Crystal, Space group, Case, Theory, Remark, Result
α-Al2O3, -, "substitutional lanthanum on the aluminum site complexed with substitutional gallium on the aluminum site, charge +1, spin 1/2, about C1 symmetry, nucleus: Al with 6 O at 1.83 to 1.95 Å, 1.92 Å from the atom with the most spin", PBEsol on HSE06 geometries, the isotropic part lacks core polarization, ²⁷Al isotropic hyperfine coupling constant -8.35 MHz; axial part b of the aluminum-27 hyperfine interaction (A∥ = A_iso + 2b) 1.60 MHz
the reaction RuCl4* → RuCl3* + Cl* on Ru(0001) precovered with 5.9 Cl per nm², -, 1.02 nm² cell, harmonic transition-state theory on RPBE//rev-vdW-DF2, "an adsorbed state may be short-lived; the barrier may be too high, as the path starts above the reactants' lowest state; only an estimate, as no saddle converged; may be too fast, as any rise to the separated fragments isn't counted", log10 of the forward rate coefficient in s⁻¹ at 200 °C 5.1; log10 of the forward rate coefficient in s⁻¹ at 300 °C 6.5; log10 of the forward rate coefficient in s⁻¹ at 400 °C 7.4
gaseous AlCl(NCO), -, name: chloro(isocyanato)aluminium, binary-encounter-Bethe (BEB) theory on G0W0 levels//ωB97X-D3(BJ), not checked against measurements, ionization rate constant Kiz for Maxwellian electrons at Te = 2 eV 2.7e-16 m³/s; ionization rate constant Kiz for Maxwellian electrons at Te = 3 eV 2.2e-15 m³/s; ionization rate constant Kiz for Maxwellian electrons at Te = 5 eV 1.4e-14 m³/s; ionization rate constant Kiz for Maxwellian electrons at Te = 10 eV 7.5e-14 m³/s
amorphous indium zinc oxide with an atomic In:Zn ratio of 2:1, -, "In atom (bonded to 6 O; 3.05 Å from the defect) at interstitial H (charge -1; as H on metal; nearest metals In at 2.0 Å, In at 2.1 Å, In at 2.8 Å, In at 3.0 Å and Zn at 3.0 Å)", LAK on r2SCAN geometries, "such values missed their lab check, which had only other elements; a learned potential made the glass; usually not the lowest form at this charge; includes a lasting rearrangement of the glass", nuclear quadrupole interaction constant C_Q(¹¹⁵In) 99 MHz
fluorinated (-111) facet of m-ZrO2 carrying 18.0 F per square nanometre, -, "reaction Zr(HCOO)4* → Zr vacancy + Zr(HCOO)4(g) at a top Zr atom (originally bonded to 6 F; already out on the surface, 6.4 Å from its lattice site), 1.33 nm² cell of a rebuilt version of the surface", HSE06-D3(BJ)//r2SCAN+rVV10, "not checked against measurements; the last uptake includes an O atom's return to its site; the surface has many rebuilt forms, and lower ones may exist; the surface is metastable, as it has a lower form", E_des of the etch product 4.25 eV
amorphous indium gallium oxide with an atomic In:Ga ratio of 2:1, -, "O atom (bonded to 3 In; to 4 In without the defect; 2.52 Å from the defect) at interstitial H (charge -1; as H on metal; nearest metals In at 1.8 Å, In at 1.9 Å, In at 2.9 Å, In at 3.0 Å and Ga at 3.7 Å)", r²SCAN, such values missed their lab check; a learned potential made the glass; usually not the lowest form at this charge, C_Q (e²qQ/h) of ¹⁷O 2.97 MHz; electric field gradient asymmetry parameter 0.43
AlF3, -, "recoiling F atom, α-AlF3 structure, PKA bonded to 2 Al, 176-atom cell, T = 0 K, PKA direction [0.76 0.24 -1 0.91], 28° off the closest bond direction, path passing 0.7 Å from the F atom 5.0 Å downstream", r2SCAN molecular dynamics, -, maximum displacement of the primary knock-on atom after a recoil of 11.9 eV 1.19 Å; maximum displacement of the primary knock-on atom after a recoil of 14.3 eV 1.32 Å; maximum displacement of the primary knock-on atom after a recoil of 17.2 eV 1.48 Å; maximum displacement of the primary knock-on atom after a recoil of 20.6 eV 1.69 Å; maximum displacement of the primary knock-on atom after a recoil of 24.8 eV 1.97 Å; maximum displacement of the primary knock-on atom after a recoil of 29.7 eV 2.30 Å
Ga2O3 (amorphous), -, "O atom (bonded to 3 Ga; 3.01 Å from the defect) at interstitial H (charge -1; as H on metal; nearest metals Ga at 1.6 Å, Ga at 2.8 Å, Ga at 2.9 Å, Ga at 3.0 Å and Ga at 3.2 Å)", HSE06 on r2SCAN geometries, such values missed their lab check; a learned potential made the glass; usually not the lowest form at this charge, C_Q (e²qQ/h) of ¹⁷O 4.85 MHz
"Be-substituted GaSb (F-43m, 1.56% Be occupancy on the Ga site, 2.7×10²⁰ cm⁻³)", -, "ordered neutral dopants, r2SCAN+rVV10 lattice parameters of the pristine host, spin-orbit coupling neglected", TASK on r2SCAN geometries, the same calculation in HSE06 missed its lab check, "absorption-edge blueshift of the pristine host in the rigid-band approximation (RBA) at equivalent hole doping 0.322 eV; optical m* (undoped host, RBA, same hole density p) 0.293 mₑ; unscreened plasma energy Ep for an equal density of holes in the frozen band structure of the undoped crystal 1.14 eV"
InGaZnO4 (amorphous), -, "Ga atom (neighbours O at 1.83, 1.90 and 1.91 Å; H at 1.52 Å; nearest metal Zn at 2.85 Å; 1.52 Å from the defect) at an O vacancy holding one H (charge -1; as H on metal; the missing O was bonded to 1 In, 1 Ga and 1 Zn; nearest metals Zn at 1.7 Å, In at 1.9 Å, Ga at 2.3 Å, Ga at 2.6 Å and Ga at 3.1 Å)", LAK on r2SCAN geometries, "such values missed their lab check; a learned potential made the glass; it may ionize in a larger cell; metals trap two of the electrons, and in HSE06 such forms are almost never as stable as charge +1", ⁷¹Ga quadrupole coupling constant (C_Q) -36.4 MHz; electric field gradient asymmetry parameter 0.42
"PbSnSSe in SnS-type monolayer form, Sn and S up, Pb and Se down", -, after relaxation of an initially polar structure, r2SCAN+rVV10, not checked against measurements; another form is lower than the polar one, effective charge from the dipole moment per metal atom divided by its polar displacement 4.3 e
luzonite-type Ga0.75Al0.25As, -, "substitutional phosphorus on the arsenic site, ordered alloy, under the most favorable growth conditions for the defect, Δμ_P = -0.24 eV and Δμ_As = 0 eV relative to the elemental phases", r2SCAN with HSE06 band edges, not checked against measurements, formation energy in the 0 charge state with the Fermi level at the valence band maximum 0.12 eV; defect formation energy at mid-gap 0.12 eV
the aqueous cleavage of the Si-F bond of Si(OH)3-F by water, -, "6 further explicit waters, in pure water, associative path", ωB97M-V/SMD//B3LYP-D4, "this method missed its lab check; in ωB97M-V/SMD it lies below a neighboring minimum, so is no barrier from that side", "relative Gibbs energy of TS2 (hydrogen transfer, 25 °C, separated reactants as zero) 39.4 kJ/mol"
gas-phase reaction Hf(CH3O)(MeCp)2(CH3) + HOSiH2OSiH2OH → Hf(OSiH2OSiH2OH)(CH3O)(MeCp)2 + CH4, -, second reactant: a molecular model of a pair of neighbouring silanols; surface modeled: silica, ωB97X-D3(BJ), -, H-O distance (shorter reacting bond in the second reactant) 0.96 Å; H-O Mayer bond order (shorter reacting bond in the second reactant) 0.94; H-O distance (longer reacting bond in the second reactant) 0.97 Å
amorphous indium zinc oxide with an atomic In:Zn ratio of 1:3, -, "O atom (bonded to 1 In and 3 Zn; 3.33 Å from the defect) at two interstitial H from a split H2 (charge 0; as one H on metal and a hydroxyl; the metals nearest to either H are Zn at 1.6 Å, Zn at 1.7 Å, Zn at 2.5 Å, Zn at 2.5 Å and In at 2.7 Å)", LAK on r2SCAN geometries, such values missed their lab check; a learned potential made the glass; includes a lasting rearrangement of the glass, C_Q (e²qQ/h) of ¹⁷O 2.84 MHz
RuTi, "Pm-3m, no. 221", "vacancy-assisted cadmium migration, Ru-substitutional, in a pair with V_Ru, rich limits at Δμi = 0 or zero vacancy formation energy, whichever is reached first, without other compounds", PBEsol on r2SCAN geometries, the same calculation in r2SCAN missed its lab check; an upper bound; diffusion in real samples may be far faster, "Ea for diffusion, equilibrium cv, Ru-rich 6.62 eV; Ea for diffusion, equilibrium cv, Ti-rich 5.11 eV"
sinoite (Si2N2O), -, "substitutional vanadium on the silicon site, net magnetization 2 μB (q = -1), 3 μB (q = -2)", HISS, such values missed their lab check, vertical photoionization energy for electron emission from charge state -2 1.99 eV; classical (Franck-Condon) emission energy for radiative hole capture at charge -2 5.44 eV
a-Al2O3 on (-201)-oriented β-Ga2O3, -, O atom (bonded to 1 H at 0.97 Å and 3 Al at 1.97 to 2.02 Å; bonded to the added H; 0.9 Å into the amorphous Al2O3 from the interface) at interstitial H (charge +1; 0.5 Å into the amorphous Al2O3 from the interface) in a stack, r2SCAN ΔSCF on HSE06 geometries, atoms' shifts narrowly missed their lab check; one small model of the interface; the glass has partly ordered; includes this model's interface dipole, ΔBE of the O 1s level relative to the mean β-Ga2O3 line without the defect 2.60 eV
reaction NiCp(NO)* → Ni(Cp)* + NO* on Si-terminated NiSi2(111) precovered with 7.8 Cl per nm², -, slab cell with a surface area of 1.15 nm², harmonic transition-state theory on RPBE//rev-vdW-DF2, "an adsorbed state may be short-lived; the surface itself rearranges; the layer rearranges into a higher form than its reference, and a lower one may exist; only an estimate, as no saddle converged; may be too fast, as any rise to the separated fragments isn't counted; the reactant is unbound in this method, so this means little", log10 of the forward rate coefficient in s⁻¹ at 200 °C -20.0; log10 of the forward rate coefficient in s⁻¹ at 300 °C -14.7; log10 of the forward rate coefficient in s⁻¹ at 400 °C -11.0
an extra Rh atom in amorphous Ta36Si14N50, -, "relaxed from the largest voids, mean over sites", r²SCAN, "not checked against measurements; a learned potential made the glass; the glass settled further at some sites; an estimate, as the glass settled further at some sites", heat of solution relative to bulk Rh -0.03 eV
Y substituting for Zr in amorphous Cu50Zr50, -, site average, RPBE on r2SCAN geometries, not checked against measurements; a learned potential made the glass; only 1 site gave a value, "ΔE_sub, reference: bulk Y, bulk Zr 0.13 eV"
β-Ga2O3 (C2/m) containing Pb_Ga defects at 6.3×10²⁰ cm⁻³ (1.67% of all Ga sites), -, "periodic neutral impurity centers of C1h symmetry, 6 O in the first coordination shell, pristine r2SCAN lattice vectors, non-SOC calculation", r²SCAN, "not checked against measurements; another form is close in energy, and other methods may prefer it", "change in VBM energy due to doping, with the host atom cores as reference -0.006 eV; unfolded spectral weight of the valence band maximum 97 %; fraction of the valence band edge state on lead 0.1 %; exchange splitting of the valence band maximum (minority minus majority spin) 0.010 eV"
an adlayer of MoO3 on Mo(321), -, 1.11 nm² cell, r2SCAN+rVV10//rev-vdW-DF2, not checked against measurements; at best metastable in rev-vdW-DF2, "coverage-averaged adsorption energy at 5.4/nm², per adsorbate, negative when stable -7.08 eV"
A-La2O3, -, "substitutional yttrium on the lanthanum site complexed with substitutional hafnium on the lanthanum site, charge 0, spin 1/2, about C1 symmetry, nucleus: La with 7 O at 2.34 to 2.75 Å, 3.85 Å from the atom with the most spin", PBEsol on HSE06 geometries, -, ∫(ρ↑ − ρ↓) dV over the atom's Voronoi cell 0.008 electrons
the gas-phase protolysis Sc(MeCp)3 + HCOOH → Sc(HCOO)(MeCp)2 + MeCpH, -, MeCpH: 1-methylcyclopentadiene, ωB97M-V//ωB97X-D3(BJ), this method missed its lab check on transition metals' reaction enthalpies, ΔrH(298 K) -136.8 kJ/mol; Gibbs free energy of reaction at 100 °C and 1 bar -141.4 kJ/mol; Gibbs free energy of reaction at 200 °C and 1 bar -143.4 kJ/mol; Gibbs free energy of reaction at 300 °C and 1 bar -145.6 kJ/mol; Gibbs free energy of reaction at 400 °C and 1 bar -147.8 kJ/mol
bare GaN(10-10), -, "F atom (bonded to Si; one of 2 alike) of intact adsorbed SiF4, coverage 1.01 per nm²", r2SCAN on r2SCAN+rVV10 geometries, "partly dissociated, with a bond stretched by over 18%", "Q_Bader of F (ground state) -0.83 e; Bader atomic charge q(F) in the core-hole final state, hole charge counted 0.00 e; increase in the adsorbate's Bader electron population with the core hole (an overestimate of the charge transfer) 0.18"
amorphous indium gallium oxide with an atomic In:Ga ratio of 3:1, -, "O atom (bonded to 3 In and 1 Ga; to 3 In without the defect; 3.20 Å from the defect) at interstitial H (charge -1; as a hydroxyl; nearest metals In at 2.6 Å, In at 2.6 Å, In at 2.9 Å, In at 3.2 Å and In at 3.5 Å)", LAK on r2SCAN geometries, "such values missed their lab check; a learned potential made the glass; metals trap two of the electrons, and in HSE06 such forms are almost never as stable as charge +1", C_Q (e²qQ/h) of ¹⁷O 2.22 MHz
protolytic ligand substitution of AlH(CH3)2(g) with CH3C(O)OH(g) that produces Al(CH3C(O)O)(CH3)2(g) and releases H2(g), -, -, transition-state theory with Eckart tunneling on CCSD(T)//ωB97X-D3(BJ), "the same calculation in ωB97M-V missed its lab check on rates; in ωB97M-V at 300 °C it's limited by collisions, so only an upper bound; overstated, as the saddle lies below the reactants", log10(k∞/cm³ molecule⁻¹ s⁻¹) at 100 °C -9.4; log10(k∞/cm³ molecule⁻¹ s⁻¹) at 200 °C -9.3; log10(k∞/cm³ molecule⁻¹ s⁻¹) at 300 °C -9.3; log10(k∞/cm³ molecule⁻¹ s⁻¹) at 400 °C -9.3
"bare θ-TaN(0001), ending in Ta", -, "ordered monolayer of the thiol C4H10S (R-SH → RS* + ½ H2, R = butyl), 5.38 molecules per nm², 2 per cell", BEEF-vdW on rev-vdW-DF2 geometries, not checked against measurements, work function of the bare surface 5.25 eV
bond scission of adsorbed Al(CH3)F2 that gives Al(CH3)F* and F* on platinum (111), -, -, harmonic transition-state theory on RPBE//rev-vdW-DF2, -, log10 of the reactive sticking coefficient at 300 °C -10.8
zircon-type HfSiO4, -, "oxygen-site vacancy complexed with substitutional nitrogen on the oxygen site, lowest-energy configuration for each charge state", DD-r2SCAN, its two charges lie on unlike sites or axes; not checked against measurements, "(+/-) CTL above the VBM 4.53 eV; pressure dependence of the (+1/-1) level above EV, d(ET − EV)/dP -9 meV/GPa; shift per unit pressure of the (+1/-1) trap depth measured from the conduction band edge, EC − ET 34 meV/GPa"
amorphous InGaZnO_x (In/Ga/Zn molar ratio 1/4/1), -, "O atom (bonded to 1 In and 2 Ga; 3.42 Å from the defect) at interstitial H (charge -1; as H on metal; nearest metals Ga at 1.7 Å, Zn at 1.9 Å, Zn at 2.6 Å, Ga at 3.1 Å and Ga at 3.3 Å)", r²SCAN, such values missed their lab check; a learned potential made the glass; usually not the lowest form at this charge, C_Q (e²qQ/h) of ¹⁷O 5.42 MHz; electric field gradient asymmetry parameter 0.72